Simulation summary

CuAlTe2 (110) [I-42d]/CuGaTe2 (110) [I-42d] interface by r2SCAN+rVV10 with HSE06 band edges → valence band offset ΔEv (positive if lower in CuGaTe2) -0.29 eV
CuGaSe2 (110) [I-42d]/BP (110) [F-43m] stack by r2SCAN+rVV10 → work of interfacial separation 1.04 J m⁻², shortest interatomic distance across the interface 2.06 Å, interface dipole potential step ΔV -0.67 eV
phosphorene/antimonene heterobilayer by HSE06 with r2SCAN's spin-orbit shift → computed energy gap of antimonene 1.466 eV, computed energy gap of phosphorene 1.554 eV
P63/mcm Zr5Ge3(10-10) on P-4m2 AlGaAs2(112) [zincblende (110)] by r2SCAN+rVV10 → shortest interatomic distance across the interface 2.62 Å, interface dipole potential step ΔV -0.97 eV
Ta2O5 (100) [C2/c]/Te (10-10) [P3121] interface by r2SCAN+rVV10 with HSE06 band edges → valence band offset ΔEv (positive if lower in Te) -3.85 eV, conduction band offset ΔEc (positive if lower in Te) 0.42 eV
ScPd3 (111) [Pm-3m]/Al4C3 (0001) [R-3m] stack by r2SCAN+rVV10 (remark: this method failed a lab check: work of separation) → work of interfacial separation 1.89 J m⁻²
Ta (110) [Im-3m]/Mg3BN3 (10-10) [P63/mmc] stack by r2SCAN+rVV10 → shortest interatomic distance across the interface 1.94 Å, interface dipole potential step ΔV 2.25 eV
Pm-3m ScAl3(100) on R3m InSe(0001) by r2SCAN+rVV10 → shortest interatomic distance across the interface 2.61 Å, interface dipole potential step ΔV -1.02 eV